Calculated properties

interstitially incorporated Na in amorphous La₂Si₂O₇, in charge state +1, mean value across supercells by r²SCAN (remark: a learned potential made the glass) -> QTAIM charge of Na at the start of migration 0.88 e, M_tot at the migration IS 0 μB, nearest-neighbor distance of Na in the initial state of migration 2.27 Å, strain energy of the amorphous host at the initial state of the hop 0.66 eV
tetragonal Hf₀.₅Zr₀.₅O₂:Ge (P42/nmc, Ge at 6.25% of cations), epitaxial constraint: polar phase (111), biaxial strain -2%, orientation of lowest energy for this phase, 1 SQS, Hf₁₅Zr₁₅Ge₂O₆₄ by r2SCAN+rVV10 (remark: the tetragonal cell is distorted, and is tetragonal only on average) -> ⟨Z*⟩ of Ge 3.96 e, ⟨Z*⟩ of Hf 5.25 e, ⟨Z*⟩ of Zr 5.32 e, ⟨Z*⟩ of O -2.60 e
surface reaction CH₂CHCHCH₂_ads → CH₂CHCHCH_ads + H_ads on single-crystal Rh(111) by rev-vdW-DF2 -> r(C···H) of the scissile bond in the transition structure 1.59 Å, magnitude of the imaginary frequency at the transition state in the rigid-slab approximation 815 cm^-1, total net Bader charge of the adsorbed species in the TS geometry -0.22 e, ZPE difference between transition state and initial state -0.16 eV
amorphous Al₂O₃ film on amorphous In₃GaZn₂O₈, In atom (bonded to 5 O at 2.06 to 2.31 Å and 1 F at 2.27 Å; bonded to the added F; 6.6 Å into the amorphous In3GaZn2O8 from the interface) at an O vacancy with added 2 F (charge 0; 6.6 Å into the amorphous In3GaZn2O8 from the interface) in a stack by HSE06 (remark: one small model of the interface; includes a wider rearrangement of the stack) -> ground-state intrinsic atomic orbital charge q_IAO of In 1.19 e
the gas-phase dissociation HfH2F → HfH2 + F by PBE0-D3(BJ)//ωB97X-D3(BJ) (remark: not checked against measurements; a structure keeps a stray imaginary mode) -> bond dissociation energy at 0 K 6.99 eV
hydroxylated monoclinic HfO2(001), with 7.6 bridging OH per nm², band of the antisymmetric Hf-O stretch of O bonded to three Hf (mixed with the bend of OH bonded to three Hf; skeletal bend at Hf bonded to six O; the highest in wavenumber of 3 such; one mode per cell) at the reacting site after the step O-H* + HfCl4 → O-HfCl3* + HCl, 1.1 nm² cell by r2SCAN+rVV10 (remark: such values missed their lab check in r2SCAN+rVV10; the product may have lower forms) -> harmonic wavenumber 632 cm^-1, harmonic vibrational frequency upon H-to-D isotopic substitution 641 cm^-1
indium(III) phosphide (InP), Fe dopant on an In site, 1×10^20 uncharged defects per cm³, each with 5 unpaired electrons by HSE06 (partly with r2SCAN force constants) + T-matrix and Boltzmann transport (remark: the same calculation in r2SCAN missed its lab check; leaves out scattering by the defect's spin or reorientation) -> lattice thermal conductivity at 300 K with a boundary scattering length of 20 nm 4.16 W/mK, lattice thermal conductivity at 300 K with a boundary scattering length of 100 nm 10.1 W/mK, lattice thermal conductivity at 300 K with a boundary scattering length of 1000 nm 23.4 W/mK
one Cu atom on free-standing graphene with a six-atom hole (one ring) by RPBE on r2SCAN+rVV10 geometries (remark: the same calculation in r2SCAN+rVV10 missed its lab check) -> E_bind at the most favourable binding site, free-atom reference, positive when bound 4.90 eV, energy of the most strongly bound site measured from the adatom state on the pristine sheet -5.00 eV
SiCl adsorbed on Mo(110) precovered with 14.3 Si per nm², 1.12 nm² cell by rev-vdW-DF2 -> d_min(Si_ads-Si_surf) 2.33 Å, Si–Cl bond length in the adsorbate 2.07 Å
interstitial O₂ in amorphous In-Zn-O (In:Zn = 1:5), at a site beside a void where it rests at charge 0 as a triplet O2 molecule, with O bonded to In at 2.62 Å, and O bonded to Zn at 2.44 Å by HSE06 (remark: a learned potential made the glass; not checked against measurements, and a related check on crystals missed; one site in one model; includes a lasting rearrangement of the glass) -> effective correlation energy U_eff 1.01 eV
a-Si₃N₄ with 4.3 NH₂/nm² and 4.3 NH/nm², reaction [C2H3O2]* + RuCpEt(CO)2 → [C2H3O2]Ru(C5H5)Et(CO)* + CO (RuCpEt(CO)2 = dicarbonyl(cyclopentadienyl)(ethyl)ruthenium) at a full inhibitor layer of acetic acid (bound by AcOH + NH2* → C2H3O2* + NH3; 4.3 per nm²), A = 1.16 nm² per cell by ωB97M-V//r2SCAN+rVV10 (remark: not checked against measurements; from a constrained structure, not a true saddle; its edge-sharing tetrahedra may be unusually reactive; one patch of a glass that a learned potential made; the slab has a lower form) -> apparent barrier (transition state vs. separated reactants) 1.31 eV, E_TS − E_IS, with the adsorbed state as initial state (IS) 2.25 eV
magnesia (MgO), Mg vacancy, charge +1, spin 3/2, about C2v symmetry, nucleus: O with 6 Mg at 2.07 to 2.14 Å, 2.94 Å from the atom with the most spin, mean of 8 alike by DD-PBE0 on HSE06 geometries (remark: HSE06, which gave the structure, may spread the hole too far) -> a_iso(¹⁷O) -0.81 MHz, axial component of the ¹⁷O hyperfine tensor, (A∥ − A_iso)/2 -1.50 MHz, ¹⁷O quadrupolar coupling constant C_Q -0.66 MHz, spin-up minus spin-down electron count in the atom's Voronoi cell 0.023 electrons
the reaction Hf(N(CH3)2)2(NH3)* → Hf(N(CH3)2)2(NH2)* + H* on Hf/N-terminated HfN(100) by optB88-vdW//rev-vdW-DF2 (remark: this method puts whole depositions too far uphill; the program warned about an electronic state) -> ΔE of reaction with adsorbates at infinite separation -0.90 eV
c-indium sesquioxide, Zn dopant on an In site, ground-state structure at each charge state q by HSE06 (remark: not checked against measurements) -> formation energy change ΔE_form at the VBM for defect charge -1 and a -1.5% hydrostatic change in cell volume -52 meV, formation energy change ΔE_form at the VBM for defect charge -1 and a +1.5% hydrostatic change in cell volume 45 meV, E_f(ε) − E_f(0) for charge state q = -1 with E_F at the VBM, biaxial strain ε = -2% in the (001) plane, most favorable orientation -118 meV, E_f(ε) − E_f(0) for charge state q = -1 with E_F at the VBM, biaxial strain ε = +2% in the (001) plane, most favorable orientation 20 meV, change in defect formation energy at -1% strain under uniaxial stress along [110] for charge state -1, most favorable orientation, Fermi level at the VBM -22 meV, change in defect formation energy at +1% strain under uniaxial stress along [110] for charge state -1, most favorable orientation, Fermi level at the VBM 3 meV
amorphous In-Ga-Zn-O (In:Ga:Zn = 1:3:2), Zn atom (bonded to 4 O; 3.07 Å from the defect) at an O vacancy holding two H (charge +2; as one H on metal and a hydroxyl; the missing O was bonded to 1 In, 1 Ga and 2 Zn; nearest metals Ga at 1.7 Å, Zn at 2.1 Å, Zn at 2.3 Å, In at 2.8 Å and Ga at 3.5 Å) by LAK on r2SCAN geometries (remark: such values missed their lab check; a learned potential made the glass) -> ⁶⁷Zn quadrupole coupling C_Q (eQV_zz/h) 33.4 MHz
gas-phase dissociative ionization e⁻ + MgMe2 → MgMe⁺ + CH3 + 2 e⁻ by r2SCAN-D4//ωB97X-D3(BJ) (remark: not checked against measurements) -> thermochemical onset at 0 K 9.17 eV
CoCl₂(10-14) surface, reaction Co(CO)2* + 2 Cl* → Co vacancy + CoCl2(CO)2(g) at a top Co atom (originally bonded to 5 Cl), surface area of 1.49 nm² per cell by HSE06-D3(BJ)//r2SCAN+rVV10 (remark: not checked against measurements; another spin state is close in energy) -> energy cost of releasing the etch product from the surface into the gas phase 1.53 eV
GeH + Cl⁺ + 2e⁻ channel in the electron ionization of gas-phase GeHCl by r2SCAN-D4//ωB97X-D3(BJ) (remark: not checked against measurements) -> thermochemical onset at 0 K 17.10 eV
an isolated pair of neutral Ni and Ta atoms, lowest electronic state found, relative to the separate atoms by scalar-relativistic PBE0 (remark: not checked against measurements; lacks spin-orbit coupling, which matters here) -> V(r = 1 Å) 132.1 eV, V(r = 1.1 Å) 78.14 eV, V(r = 1.2 Å) 45.86 eV, V(r = 1.3 Å) 26.39 eV, V(r = 1.4 Å) 14.69 eV, V(r = 1.5 Å) 7.708 eV
a free-standing (001) film of 6 cation layers cut from antipolar orthorhombic (Pbca) Hf0.5Zr0.5O2, indexed on a 10.0 × 5.2 × 5.1 Å cell, Hf and Zr in alternate planes, bare by r2SCAN on r2SCAN+rVV10 geometries (remark: not checked against measurements) -> E_surf (mean of both faces) 1.88 J/m², ΔE vs. bulk monoclinic (P21/c) 554.5 meV per cation, energy of the uncleaved crystal above the bulk monoclinic phase (space group P21/c) 41.3 meV per cation, absolute value of the vacuum-level discontinuity across the film 0.00 eV
reaction Al(C2H5)2(Cp)* → Al(C2H5)(Cp)* + C2H5* on Al/Ni-terminated NiAl(110) by RPBE//rev-vdW-DF2 -> E_TS − E(gas-phase reactant) 0.58 eV
clean (111) surface of copper, MoO2Br2 adsorbed, A = 0.88 nm² per cell by transition-state theory on rev-vdW-DF2//r2SCAN+rVV10 (remark: this method missed its lab check on desorption) -> molecular desorption activation energy from the local Arrhenius slope at 250 °C 1.01 eV, log10(k_des/s⁻¹) for molecular desorption at 150 °C 5.2, log10(k_des/s⁻¹) for molecular desorption at 250 °C 7.5, log10(k_des/s⁻¹) for molecular desorption at 350 °C 9.0, log10(k_des/s⁻¹) for molecular desorption at 450 °C 10.1
C2 adsorbed on Ir(211) by optB88-vdW//rev-vdW-DF2 (remark: the same calculation in rev-vdW-DF2 missed its lab check) -> ΔE_form (ref. CH₄(g) and H₂(g)) 2.62 eV
gaseous iPrCpH, name: 1-isopropylcyclopentadiene by ωB97X-D3(BJ) -> Hirshfeld group charge of each CH₃ 0.01 e, least positive Hirshfeld (stockholder) charge carried by any one CH group -0.03 e, highest net charge on an individual CH group from Hirshfeld population analysis 0.01 e, Hirshfeld net atomic charge of the C with no bonded H neighbors -0.01 e, CH₂ group charge (Hirshfeld) 0.05 e